DFT results

Compound & Symmetry & Case & Method & Remark & Effective mass of electrons [m0] \\
\hline
monoclinic Mg2Al2MnS6 & C2/m, monoclinic & - & r²SCAN & - & 0.59 \\
BaTiPb2O6 & F-43m & - & HSE & - & 0.36 \\
tetragonal Rb2MgBr2Cl2 & I4/mmm, tetragonal & - & LDA & - & 0.34 \\
monoclinic Ag2CdGeSSe3 & Cm, monoclinic & - & r²SCAN & - & 0.08 \\
rhombohedral CaIn2GeCl6 & R3, rhombohedral & - & GGA-PBEsol & - & 0.94 \\
C2H6N10S2 & P-1 & - & HSEsol & - & 2.58 \\
orthorhombic C2H6S2 & P212121, orthorhombic & shear strain of +1.5% between the [100] and [010] directions & r2SCAN+D3(BJ)-ATM & - & 1.39 \\
monoclinic LaGdO3 & P2/c, monoclinic & - & GGA-PBEsol & doubtful & 3.78 \\
rhombohedral ordered Mg0.5Cd0.5SnO3 & R3, rhombohedral & - & r²SCAN & - & 0.26 \\
tetragonal CuBS2 & I-42d, tetragonal & (100) in-plane biaxial strain of +1.6% & GGA-PBEsol & - & 0.45 \\
rhombohedral Na4HgP2 & R-3m, rhombohedral & ε_[0001] = +1.5%, uniaxial & LDA & - & 0.20 \\
orthorhombic PbCu3InS4 & Ama2, orthorhombic & - & GGA-PBEsol & - & 0.41 \\
tetragonal ordered Mg0.5Cd0.5Se & P-4m2, tetragonal & - & r²SCAN & - & 0.17 \\
monoclinic C4H7I2NTe2 & Cc, monoclinic & ε_[001] = +3.6%, uniaxial & r2SCAN+SOC & doubtful & 1.91 \\
Pb2AlNbO6 & Fm-3m & - & LDA & - & 0.55 \\
monoclinic C14H14Cl2N2O4Pt & C2/c, monoclinic & P = 3 GPa & HSE06+D3 & - & 2.76 \\
C4H5IN2O & P-1 & at 4 GPa & r2SCAN+D3(BJ) & doubtful & 1.67 \\
C4F6 & R-3m & at 1.5 GPa & rVV10 & doubtful & 4.46 \\
orthorhombic C3H3BrO2 & Cmc21, orthorhombic & P = 4 GPa & r2SCAN+rVV10 & doubtful & 2.48 \\
chalcopyrite MgGeAs2 & - & (100) in-plane biaxial strain of -1.2% & GGA-PBEsol & - & 0.07 \\
monoclinic CsKLiSb & P21/m, monoclinic & - & AM05 & - & 0.17 \\
rhombohedral Y3ScO6 & R-3, rhombohedral & under biaxial strain of +2.25% in the (10-10) plane, other dimensions fixed & r²SCAN & - & 0.56 \\
tetragonal CaC4O4 & I41/amd, tetragonal & ε_[100] = -1.6%, uniaxial & TM & - & 2.10 \\
monoclinic K2Ga2As3 & P21/c, monoclinic & ε_[100] = +2.25%, uniaxial & GGA-PBEsol & - & 0.15 \\
CdTiCl6 & R-3 & - & GGA-PBEsol & - & 1.38 \\
Cs2PdZnBr6 & I4/mmm & - & GGA-PBEsol & - & 0.65 \\
hexagonal GeI2 & P63mc, hexagonal & - & rev-vdW-DF2 & - & 0.28 \\
monoclinic Pb2CN2Cl2 & C2/m, monoclinic & - & r²SCAN & - & 0.68 \\
rhombohedral Pb6CdSTe6 & R3m, rhombohedral & - & r²SCAN & - & 0.18 \\
CO2-III & Cmce & +2.4% uniaxial strain along [100], other dimensions held & r2SCAN+D3(BJ) & - & 0.71 \\
In2AlGaSe4 & P1 & -1.6% biaxial strain in the (010) plane & r²SCAN & - & 0.19 \\
trigonal ordered Ga0.625Al0.375Te0.125Se0.875 & P3m1, trigonal & (0001) in-plane biaxial strain of -2.25% & SCAN & doubtful & 0.61 \\